Calculated properties

Formula, Symmetry, System, Method, Remark, Result
α-quartz germanium(IV) oxide, -, "Al at the Ge position (AlGe), net spin moment: 2 μB for charge +1, 1 μB for charge 0, metastable defect configuration for charge 0", DD-r2SCAN, such values missed their lab check, Franck–Condon relaxation energy in charge state +1 after a vertical transition from charge state 0 1.36 eV; Huang–Rhys S of the final charge state +1 after a vertical transition at the geometry of charge state 0 36; effective harmonic phonon energy of the q = +1 potential energy curve in the +1/0 configuration coordinate diagram 32 meV; Franck–Condon relaxation energy in charge state 0 after a vertical transition from charge state +1 1.67 eV; Huang–Rhys S of the final charge state 0 after a vertical transition at the geometry of charge state +1 37; effective harmonic phonon energy of the q = 0 potential energy curve in the +1/0 configuration coordinate diagram 41 meV
ferroelectric lithium metaniobate, -, Fe at the Li position (FeLi), HSE06 hybrid DFT, a charge may not be stable; less sure for a partly filled d or f shell; the host's gap is unsure; this method missed its lab check, charge-state transition level (0/-1) referenced to the VBM 4.80 eV; charge-state transition level (0/-1) under the CBM 0.33 eV
single oxygen vacancy with an added NH unit near the amorphous SiO2/amorphous InGaZnO4 heterointerface, -, "a-SiO2 side of interface 1, d = 1.6 Å", HSE06 hybrid DFT, one site in one model; the passivant doesn't stay bonded at the defect, "total spin moment in charge state +1 1 Bohr magnetons; max. Hirshfeld spin per atom (N, q = +1) 0.71 Bohr magnetons"
elemental tantalum, "Im-3m, cubic", "ruthenium atoms randomly occupying tantalum lattice sites, defect-to-lattice-site ratio 6.0:100", DFT (PBEsol), -, "RMS atomic displacement from lattice sites 0.05 Å; maximum principal strain across cells, referenced to the volume-matched perfect crystal, with an uncertainty of up to 2 percentage points 0.3 %"
monoclinic hafnium(IV) oxide, -, "Ti at the Hf position neighboring C at the O position (TiHf–CO), charge -2, on the O site with 4 Hf at 2.14 to 2.25 Å, atom: Ti with 1 C at 1.91 Å and 6 O at 2.00 to 2.44 Å, part of the defect", r2SCAN meta-GGA, -, net Bader charge on Ti in the ground state 2.09 e
diplatinum silicide, "I4/mmm, tetragonal", "freestanding 2.96-nm-thick (101)-oriented thin film, 27-atomic-layer slab, Pt-terminated on both sides, unrelaxed spacing of 0.82 Å to the subsurface Si layer, T = 300 K, transport along [010], projected onto atomic spheres", r2SCAN meta-GGA, -, percentage of ballistic conductance due to states more than 75% localized within 5 Å of the surface 0.0 %
"AlN(10-10), with one NH2 on each top Al and one H on each top N", -, "band of the wag of NH2 bonded to Al and Hf (mixed with the bend of NH bonded to three Al; one mode per cell) at the reacting site after the step N-H* + N-Hf(NH2)3* → (N)2Hf(NH2)2* + NH3 (earlier: HfCl4 binds at N-H and loses Cl as HCl, then NH3 replaces the grafted group's Cl with NH2, releasing HCl (three times)), 0.9 nm² cell", DFT (PBEsol), the product may have lower forms, harmonic frequency 877 cm-1
C-type scandium sesquioxide, -, "Ta at the Sc position (TaSc), 24d site, 6-fold O coordination, mean distance 2.12 Å", HSE06 hybrid DFT, "spin-orbit coupling matters here, and is left out; less sure for a partly filled d or f shell; the host's gap may be too narrow", charge-state transition level (0/-1) referenced to the VBM 5.10 eV; charge-state transition level (0/-1) under the CBM 0.61 eV
clean Si0.25Ge0.75(001)-2×1, -, "band of the Si-H stretch of SiH bonded to two Ge and Si (one mode per cell) at the reacting site after the step SiH3CH3(g) → SiH2CH3* + H* (at the two atoms of one dimer (bare Si and bare Si)), 2.5 nm² cell", rev-vdW-DF2, the product may have lower forms, harmonic frequency 2063 cm-1
Mn4 cluster adsorbed on the bare WC(0001) surface with W termination, -, minimum-energy piled-up or vertical arrangement, r2SCAN+rVV10, -, "shortest Mn-Mn distance in the cluster 2.64 Å; shortest distance to a surface W atom 2.72 Å; net atomic charge summed over the cluster, Bader method 0.49 e; net Hirshfeld spin moment of the cluster 8.7 Bohr magnetons; metal–support adhesion energy of the whole cluster, with the free cluster held in its adsorbed shape (positive if bound) 8.01 eV"
clean GaP(110) surface, -, "etch step *Ga + *PH2 + HBr(g) → *Ga-Br + PH3(g) (HBr turning PH2 into PH3; once the site has reacted with 2 HBr), in-plane supercell area: 1.25 nm2", r2SCAN+rVV10, not checked against measurements, "adsorption energy E_ads prior to reaction, with negative values for exothermic adsorption -0.56 eV; energy of reaction between the separated reactants and the separated products 0.52 eV; reaction energy from the separated reactants to the separated products, at the best site found -0.88 eV; energy of the adsorbed product state with respect to the separated reactants -0.49 eV"
bare Mo(110), -, "band of the umbrella of CH3 bonded to O (one mode per cell) at the reacting site before the step OMe* → H2C=O* + H* (earlier: OMe is adsorbed alone), 1.1 nm² cell", r2SCAN+rVV10, such values missed their lab check in r2SCAN+rVV10, harmonic frequency 1442 cm-1; vibrational wavenumber in the harmonic approximation with hydrogen exchanged for deuterium 1084 cm-1
cubic boron nitride, -, "Mn at the B position (MnB), S = 1 center with charge +2, pseudo-Td symmetry", DD-PBE0 on HSE06 geometries, -, total boron spin population 0.16 electrons; total manganese spin population 2.19 electrons; total nitrogen spin population -0.35 electrons
carborundum, "F-43m, cubic", "Sc_Si at the C core of the 90° Shockley partial dislocation, Burgers vector 1/6⟨112⟩, line along ⟨110⟩, glide plane (111), core structure: glide set, with the double-period reconstruction, one defect per 12.3 Å of line", r2SCAN meta-GGA, this method missed its lab check in Si, "Eb to the dislocation (Eb > 0 attractive), EF at midgap, q_core = 0, q_bulk = -1 1.49 eV; binding energy to the dislocation in charge state 0 (positive = attractive) 2.04 eV; binding energy to the dislocation in charge state -1 (positive = attractive) 1.44 eV"
MgSe2Zn, "P-4m2, tetragonal", "Ge at the Mg position (GeMg), alloy with ordered site occupancies", r2SCAN+rVV10 with HSE06 band edges, -, no-phonon line energy for hole trapping by the defect in charge state 0 1.57 eV; relaxation energy for hole capture in charge state 0 0.40 eV; average phonon energy for hole capture in charge state 0 22 meV; lower bound to the Huang-Rhys S factor for hole capture at a centre in charge state 0 17.9; classical hole capture barrier from the configuration coordinate diagram (initial charge 0) 0.87 eV; emission bandwidth at room temperature for hole capture by a center of charge 0 0.35 eV
monoclinic gallium sesquioxide, -, "Ga vacancy neighboring S at the O position (VGa–SO), Ga site: 4-fold O coordination, mean distance 1.84 Å, O site: 3-fold Ga coordination, mean distance 1.87 Å, net moment 0 μB (q = +1) and 1 μB (q = 0)", DD-r2SCAN, one charge is never the lowest (negative U); the same atoms are lower as another defect; a lower electronic state was found; it has rearranged away from the named sites; from an extrapolated curve; such values missed their lab check, Franck–Condon relaxation energy in charge state 0 after a vertical transition from charge state +1 2.94 eV; Huang–Rhys S of the final charge state 0 after a vertical transition at the geometry of charge state +1 71